Calculated properties

formula & space group & system & theory & remark & E_vac − E_CBM [eV] & measured \\
\hline
Cd₂SSe(110) surface & I4̄2d & 6.3 Å thick film & PBEsol & - & 4.1 & - \\
HgCu₂GeSe₂Te₂(110) surface & Fmm2 & 6.0 Å thick film & HSE12 & - & 4.4 & - \\
CdS(112̄0) surface & R3m & 8.2 Å thick film & HSE06 & - & 3.9 & CdS (P63mc): electron affinity 4.5 eV (approximate value) \\
Cs2BaCd2O4 & C2/m & (010) surface, 7.9 Å film & SCAN+rVV10 & - & 1.7 & - \\
SnBeSb₂ & - & film with its surfaces parallel to the (110) planes, roughly 11 angstroms thick, using the ordered phase's crystallographic axes, outermost antimony atoms replaced by arsenic & PBEsol & - & 4.7 & - \\
perovskite CrInO₃(100) surface & - & 5.4 Å thick film & r2SCAN+rVV10 & not the ground state & 4.7 & - \\
InGeO₃(101̄0) surface & P3̄1m & 4.6 Å thick film & r²SCAN & - & 4.1 & - \\
GaBiO₃(001) surface & P2₁/c & 3.8 Å thick film & mBEEF & - & 2.5 & - \\
CdAl4Sb4S & R3m & (11-20) surface, 8.7 Å film & PBEsol & - & 4.1 & - \\
SnCu₂S₃(010) surface & Imm2 & 17.1 Å thick film & r²SCAN & - & 4.8 & - \\
PtSn₂HfSe₈ & Cm & 2D sheet, 1 layer thick & rVV10 & - & 5.1 & - \\
VBaF₆(112̄0) surface & R3̄m & 7.4 Å thick film & r²SCAN & - & 5.6 & - \\
ScInS2 & P63/mmc & (11-20) surface, 5.5 Å film & HSEsol & - & 2.8 & - \\
NaLiTe & P4/nmm & (100) surface, 11.2 Å film & r²SCAN & - & 2.4 & - \\
Pt₄S₂Se₃Te₃ & - & 2D sheet & r2SCAN+D3(BJ)-ATM & doubtful & 4.1 & - \\
Cs4RhO4 & C2/m & (010) surface, 9.9 Å film & HSE06 & - & 2.3 & - \\
Ca₃SeC₃(112̄0) surface & P6̄m2 & 6.1 Å thick film & PBEsol & - & 2.9 & - \\
SnRbCl₃(100) surface & P2₁/m & 11.0 Å thick film & r²SCAN & - & 2.5 & - \\
K5HBr4 & I4/mmm & (110) surface, 13.0 Å film & optB88-vdW & - & 0.9 & - \\
Au₂SnF₈ & P1̄ & 2D sheet, 1 layer thick & LDA & - & 7.3 & - \\
GaP(001) surface & P4₂/mnm & 5.8 Å thick film & r²SCAN & - & 4.7 & GaP (cubic, F-43m): electron affinity 4 eV \\
Pb₃S₂Se(010) surface & C2/c & 12.7 Å thick film & r²SCAN & - & 3.4 & - \\
IrPTe(001) surface & Pbca & 6.1 Å thick film & TASK & - & 3.8 & - \\
Y₂CBr₂ & R3̄m & 2D sheet, number of layers: 3 & TASK & - & 4.2 & - \\